We ran DFT-PBE on rutile HfO2 and found that its total energy with respect to the P21/c structure is 23.72 meV per atom.

We ran DFT-PBEsol on fluorite TiO2 (space group Fm-3m) and found that its total energy with respect to the P21/c structure is 226.2 meV per atom.